{"formula": "V16SiC4", "sg": "C2/m", "xc": "TASK", "N(E) within ~0.4 eV of E_F [states/eV per atom]": 0.675}